MoB4 (P63/mmc): calculated and measured properties

### Density
| source | value | notes |
|---|---|---|
| r2SCAN+rVV10 | 5.63 g/cm³ | calculated |
| DFT-r2SCAN | 5.62 g/cm³ | calculated |
| expt. | 6.176 g/cm³ | - |